| compound | symmetry | method | result |
|---|---|---|---|
| EuSb2F12 | C2 | r2SCAN+rVV10 | density of states at the Fermi level 0.18 per eV per atom |
| Hf6SiBi2 | P-62m | r2SCAN | density of states at the Fermi level 0.49 per eV per atom |
| K3Mg2PdF9 | P-3m1 | r2SCAN | theoretical VBM–CBM gap 2.42 eV |
| indium(I) selenide (In2Se) | P63/mmc | r2SCAN+rVV10 | real part of the relative permittivity at 633 nm 4.8; imaginary relative permittivity (2nk) at 633 nm 29 |
| Pd6Cu2Sn | C2/m | r2SCAN | reflectance at 450 nm 59 %; reflectance at 550 nm 65 %; reflectance at 633 nm 67 %; reflectance at 650 nm 67 % |
| KSiSe3 | P-1 | r2SCAN+rVV10 | me* at 20° from the (100) plane normal 0.41 m0; electron effective mass at 19° from [1−10] 1.2 m0; electron effective mass me* at 16° from the (001) normal 4.3 m0 |
| Ag6NbF12 | R-3 | HSE06 | theoretical VBM–CBM gap 0.00 eV |
| BiScO4 | Cmmm | r2SCAN | G 79.2 GPa; E-modulus 205 GPa; Poisson's ratio ν 0.29; crystallographic density Dx 6.83 g cm⁻³; bulk modulus under hydrostatic loading 162 GPa; universal anisotropy index A^U 1.9 |
| KFeUS3 | Cmcm | r2SCAN | heat of formation -1.46 eV/atom |
| YPd9Sn2 | P4/mmm | r2SCAN | Drude plasma frequency 2.89 eV; rms electron group velocity at EF 5.72 ×10⁵ m/s; resistivity–mean free path product (ρλ) 34.9 ×10⁻¹⁶ Ω m²; minimum unscreened plasma frequency 2.47 eV; maximum Drude plasma frequency 3.07 eV; product of bulk resistivity and mean free path (ρ0λ) along the optimal axis 31.1 ×10⁻¹⁶ Ω m² |
| Fe3SnGe2 | P6/mmm | r2SCAN | colour parameter L* 76; a* 1; CIELAB b* 1; C* 1 |
| Y3Sc5S8 | R-3m | r2SCAN | 4d-projected electron count per Y site in the occupied bands 2.2; 3d-projected electron count per Sc site in the occupied bands 2.0; DOS-weighted average of E − EF over occupied Sc 3d states -3.46 eV; 3p-projected electron count per S site in the occupied bands 4.7; DOS-weighted average of E − EF over occupied S 3p states -5.62 eV |
| NaCa3RhO6 | R-3c | r2SCAN | heat of formation -2.31 eV/atom |
| La5Au2Sn | I4/mcm | r2SCAN | mean La Bader volume 27.3 Å³; mean Au Bader volume 34.1 Å³; mean Sn Bader volume 44.0 Å³ |
| CaAuZn2Si | I4mm | r2SCAN | heat of formation -0.50 eV/atom |
| InIrF6 | C2/m | r2SCAN+rVV10 | stiffness matrix element C44 10.7 GPa; stiffness matrix element C55 87.8 GPa; stiffness matrix element C66 8.5 GPa; stiffness matrix element C15 -23.3 GPa; stiffness matrix element C25 20.4 GPa; stiffness matrix element C35 11.3 GPa |